First-principles data

bare (110)-oriented molybdenum surface, surface Mo atom (bonded to 10 Mo, and to Cl of the adsorbate; level with the adsorbate-free surface's top heavy atom; one of 7 alike) beside reacted Si(nPr)Cl3 (split into C3H7Si (on Mo) and 3 × Cl (on Mo)), coverage 0.89 per nm² by RPBE ΔSCF on r²SCAN+rVV10 geometries (remark: its lab check passed, but had no case like this; other products may be lower) => Mo 3d5/2 BE (vs. EF, one-point calibration to experiment) 227.71 eV, Mo 3d5/2 relative binding energy (substrate line set to zero) -0.18 eV